We ran transition-state theory with Eckart tunneling on PW6B95-D3(BJ)//ωB97X-D3(BJ) on the gas-phase reaction Cu(Me-amd) + NH2 → Cu(CH3NC(CH2)NCH3) + NH3 (Me-amd: N,N'-dimethylacetamidinate) (remark: not checked against measurements; overstated, as the saddle lies below the reactants; the pair may be trapped as a complex) and found that its base-10 logarithm of the limiting high-pressure rate constant k∞ in cm³ molecule⁻¹ s⁻¹ at 100 °C is -13.6, its base-10 logarithm of the limiting high-pressure rate constant k∞ in cm³ molecule⁻¹ s⁻¹ at 200 °C is -13.9, its base-10 logarithm of the limiting high-pressure rate constant k∞ in cm³ molecule⁻¹ s⁻¹ at 300 °C is -14.0 and its base-10 logarithm of the limiting high-pressure rate constant k∞ in cm³ molecule⁻¹ s⁻¹ at 400 °C is -14.1.
When the gas-phase abstraction Rh(C2H4)2(acac) + F → Rh(CH3C(O)CHC(CH2)O)(C2H4)2 + HF (acac: acetylacetonate) is calculated with transition-state theory with Eckart tunneling on ωB97M-V//ωB97X-D3(BJ) (remark: not checked against measurements; in ωB97M-V at 300 °C it's limited by collisions, so only an upper bound; overstated, as the saddle lies below the reactants), the base-10 logarithm of the limiting high-pressure rate constant k∞ in cm³ molecule⁻¹ s⁻¹ at 100 °C is -9.3, the base-10 logarithm of the limiting high-pressure rate constant k∞ in cm³ molecule⁻¹ s⁻¹ at 200 °C is -9.2, the base-10 logarithm of the limiting high-pressure rate constant k∞ in cm³ molecule⁻¹ s⁻¹ at 300 °C is -9.2 and the base-10 logarithm of the limiting high-pressure rate constant k∞ in cm³ molecule⁻¹ s⁻¹ at 400 °C is -9.2.
When the ligand redistribution MoO2I2(g) + Al(C2H5)3(g) → MoO2(C2H5)I(g) + Al(C2H5)2I(g) is calculated with transition-state theory with Eckart tunneling on PBE0-D3(BJ)//ωB97X-D3(BJ) (remark: not checked against measurements; overstated, as the saddle lies below the reactants), the base-10 logarithm of the limiting high-pressure rate constant k∞ in cm³ molecule⁻¹ s⁻¹ at 100 °C is -10.8, the base-10 logarithm of the limiting high-pressure rate constant k∞ in cm³ molecule⁻¹ s⁻¹ at 200 °C is -12.0, the base-10 logarithm of the limiting high-pressure rate constant k∞ in cm³ molecule⁻¹ s⁻¹ at 300 °C is -12.8 and the base-10 logarithm of the limiting high-pressure rate constant k∞ in cm³ molecule⁻¹ s⁻¹ at 400 °C is -13.3.
When the gas-phase protolysis MoHCp(CO)3 + CH3OH → MoH(CH3O)(CO)3 + CpH is calculated with transition-state theory with Eckart tunneling on ωB97M-V//ωB97X-D3(BJ) (ωB97X-V for some structures) (remark: this method missed its lab check on rates), the base-10 logarithm of the limiting high-pressure rate constant k∞ in cm³ molecule⁻¹ s⁻¹ at 100 °C is -36.7, the base-10 logarithm of the limiting high-pressure rate constant k∞ in cm³ molecule⁻¹ s⁻¹ at 200 °C is -31.9, the base-10 logarithm of the limiting high-pressure rate constant k∞ in cm³ molecule⁻¹ s⁻¹ at 300 °C is -28.8 and the base-10 logarithm of the limiting high-pressure rate constant k∞ in cm³ molecule⁻¹ s⁻¹ at 400 °C is -26.5.
When the gas-phase oxidative-addition pathway from RhCl3 + N2H4 to Rh(NH2)2Cl3 is calculated with transition-state theory with Eckart tunneling on r2SCAN-D4//ωB97X-D3(BJ) (remark: the same calculation in ωB97M-V missed its lab check on rates; a ground state's spin is unsure; spin-contaminated; may be far slower at low pressure; the pair may be trapped as a complex), the base-10 logarithm of the limiting high-pressure rate constant k∞ in cm³ molecule⁻¹ s⁻¹ at 100 °C is -9.4, the base-10 logarithm of the limiting high-pressure rate constant k∞ in cm³ molecule⁻¹ s⁻¹ at 200 °C is -9.4, the base-10 logarithm of the limiting high-pressure rate constant k∞ in cm³ molecule⁻¹ s⁻¹ at 300 °C is -9.7 and the base-10 logarithm of the limiting high-pressure rate constant k∞ in cm³ molecule⁻¹ s⁻¹ at 400 °C is -10.1.
When the protonolysis reaction GeH4(g) + CH3CH2OH(g) → GeH3OCH2CH3(g) + H2(g) is calculated with transition-state theory with Eckart tunneling on PW6B95-D3(BJ)//ωB97X-D3(BJ) (remark: the same calculation in ωB97M-V missed its lab check on rates), the base-10 logarithm of the limiting high-pressure rate constant k∞ in cm³ molecule⁻¹ s⁻¹ at 100 °C is -37.2, the base-10 logarithm of the limiting high-pressure rate constant k∞ in cm³ molecule⁻¹ s⁻¹ at 200 °C is -32.2, the base-10 logarithm of the limiting high-pressure rate constant k∞ in cm³ molecule⁻¹ s⁻¹ at 300 °C is -28.8 and the base-10 logarithm of the limiting high-pressure rate constant k∞ in cm³ molecule⁻¹ s⁻¹ at 400 °C is -26.4.
We ran transition-state theory with Eckart tunneling on r2SCAN-D4//ωB97X-D3(BJ) on gas-phase protolytic ligand exchange between ReF6 and (CH3)3CNH2 forming Re((CH3)3CNH)F5 and HF (remark: the same calculation in ωB97M-V missed its lab check on rates; strong spin-orbit coupling is left out) and found that its base-10 logarithm of the limiting high-pressure rate constant k∞ in cm³ molecule⁻¹ s⁻¹ at 100 °C is -21.1, its base-10 logarithm of the limiting high-pressure rate constant k∞ in cm³ molecule⁻¹ s⁻¹ at 200 °C is -20.0, its base-10 logarithm of the limiting high-pressure rate constant k∞ in cm³ molecule⁻¹ s⁻¹ at 300 °C is -19.2 and its base-10 logarithm of the limiting high-pressure rate constant k∞ in cm³ molecule⁻¹ s⁻¹ at 400 °C is -18.6.
We ran transition-state theory with Eckart tunneling on r2SCAN-D4//ωB97X-D3(BJ) on the gas-phase protolysis Rh(EtCp)(CO)2 + CH3OH → Rh(CH3O)(CO)2 + EtCpH (EtCpH: 1-ethylcyclopentadiene) (remark: the same calculation in ωB97M-V missed its lab check on rates) and found that its base-10 logarithm of the limiting high-pressure rate constant k∞ in cm³ molecule⁻¹ s⁻¹ at 100 °C is -30.9, its base-10 logarithm of the limiting high-pressure rate constant k∞ in cm³ molecule⁻¹ s⁻¹ at 200 °C is -26.0, its base-10 logarithm of the limiting high-pressure rate constant k∞ in cm³ molecule⁻¹ s⁻¹ at 300 °C is -22.8 and its base-10 logarithm of the limiting high-pressure rate constant k∞ in cm³ molecule⁻¹ s⁻¹ at 400 °C is -20.9.
We ran transition-state theory with Eckart tunneling on PW6B95-D3(BJ)//ωB97X-D3(BJ) on the gas-phase ligand exchange Mo((CH3)3CN)2Cl2 + SiH3N(CH3)2 → Mo((CH3)3CN)2(N(CH3)2)Cl + SiH3Cl (remark: not checked against measurements) and found that its base-10 logarithm of the limiting high-pressure rate constant k∞ in cm³ molecule⁻¹ s⁻¹ at 100 °C is -18.1, its base-10 logarithm of the limiting high-pressure rate constant k∞ in cm³ molecule⁻¹ s⁻¹ at 200 °C is -17.7, its base-10 logarithm of the limiting high-pressure rate constant k∞ in cm³ molecule⁻¹ s⁻¹ at 300 °C is -17.5 and its base-10 logarithm of the limiting high-pressure rate constant k∞ in cm³ molecule⁻¹ s⁻¹ at 400 °C is -17.3.
When the gas-phase oxidative addition Rh(hfac)(CO)2 + CH4 → RhH(hfac)(CH3)(CO)2 (hfac: hexafluoroacetylacetonate) is calculated with transition-state theory with Eckart tunneling on PBE0-D3(BJ)//ωB97X-D3(BJ) (remark: the same calculation in ωB97M-V missed its lab check on rates; may be far slower at low pressure), the base-10 logarithm of the limiting high-pressure rate constant k∞ in cm³ molecule⁻¹ s⁻¹ at 100 °C is -34.2, the base-10 logarithm of the limiting high-pressure rate constant k∞ in cm³ molecule⁻¹ s⁻¹ at 200 °C is -29.6, the base-10 logarithm of the limiting high-pressure rate constant k∞ in cm³ molecule⁻¹ s⁻¹ at 300 °C is -26.5 and the base-10 logarithm of the limiting high-pressure rate constant k∞ in cm³ molecule⁻¹ s⁻¹ at 400 °C is -24.3.
When the protonolysis reaction SiHCl2OCH3(g) + CH3OH(g) → SiHCl(OCH3)2(g) + HCl(g) is calculated with transition-state theory with Eckart tunneling on PBE0-D3(BJ)//ωB97X-D3(BJ) (remark: the same calculation in ωB97M-V missed its lab check on rates; part of the path wasn't followed, so the barrier may be higher), the base-10 logarithm of the limiting high-pressure rate constant k∞ in cm³ molecule⁻¹ s⁻¹ at 100 °C is -21.6, the base-10 logarithm of the limiting high-pressure rate constant k∞ in cm³ molecule⁻¹ s⁻¹ at 200 °C is -20.1, the base-10 logarithm of the limiting high-pressure rate constant k∞ in cm³ molecule⁻¹ s⁻¹ at 300 °C is -19.2 and the base-10 logarithm of the limiting high-pressure rate constant k∞ in cm³ molecule⁻¹ s⁻¹ at 400 °C is -18.5.
We ran transition-state theory with Eckart tunneling on CCSD(T)//ωB97X-D3(BJ) on the protonolysis reaction BCl2OCH3(g) + CH3OH(g) → BCl(OCH3)2(g) + HCl(g) (remark: the same calculation in ωB97M-V missed its lab check on rates) and found that its base-10 logarithm of the limiting high-pressure rate constant k∞ in cm³ molecule⁻¹ s⁻¹ at 100 °C is -18.6, its base-10 logarithm of the limiting high-pressure rate constant k∞ in cm³ molecule⁻¹ s⁻¹ at 200 °C is -17.8, its base-10 logarithm of the limiting high-pressure rate constant k∞ in cm³ molecule⁻¹ s⁻¹ at 300 °C is -17.2 and its base-10 logarithm of the limiting high-pressure rate constant k∞ in cm³ molecule⁻¹ s⁻¹ at 400 °C is -16.8.